Compound  System  Method  Remark  Result
hydroxyl-covered monoclinic ZrO2(-111) with a bridging OH density of 4.5 × 10¹⁴ cm⁻²  Ru atom (bonded to 7 C) of intact adsorbed tricarbonyl(1,3-cyclohexadiene)ruthenium, coverage 0.75 per nm²  r2SCAN ΔSCF on r2SCAN+rVV10 geometries  not checked against measurements; less sure for a transition metal in a compound  core-level Ru 3d5/2 binding-energy shift (relative to Ru bonded to 7 C in gaseous Ru(chd)(CO)3) -0.45 eV; initial-state part of the Ru 3d5/2 shift (relative to Ru bonded to 7 C in gaseous Ru(chd)(CO)3) 0.50 eV; final-state (screening) part of the Ru 3d5/2 shift (relative to Ru bonded to 7 C in gaseous Ru(chd)(CO)3) -0.95 eV
bare Si0.5Ge0.5(100), with buckled dimers (p(2×2))  Ru atom (in O3Ru; bonded to 3 O, and to Si and 2 Ge of the surface) of reacted RuO4 (split into ORu (on Ge and Si), 2 × O (on Ge and Si) and O (on Si)), coverage 0.82 per nm²  HSE06 ΔSCF on r2SCAN+rVV10 geometries  not checked against measurements; one random arrangement of the alloy; other products may be lower; less sure for a transition metal in a compound  core-level Ru 3d5/2 binding-energy shift (relative to Ru bonded to 4 O in gaseous RuO4) -11.76 eV
bare (110) face of RuAl  surface Ru atom (bonded to 6 Al and 4 Ru, and to C of the adsorbate; 0.1 Å above the adsorbate-free surface's top heavy atom; one of 4 alike) beside intact adsorbed MgCp2, coverage 1.00 per nm²  RPBE ΔSCF on r2SCAN+rVV10 geometries  its lab check passed, but had no case like this; partly dissociated, with a bond stretched by over 18%; at best metastable, as a reacted form is lower  core-level Ru 3d5/2 binding-energy shift (relative to the substrate's own line) -0.04 eV